According to derived from the RPA on formation and cohesion (on PBEsol's orbitals), tetragonal LiVN2 (P41212) has an E_form(RPA) normalised by the number of N atoms of -1.48 eV.
According to derived from the RPA on formation and cohesion (on PBEsol's orbitals), orthorhombic LiNbN2 (Pnma) has an E_form(RPA) normalised by the number of N atoms of -1.85 eV.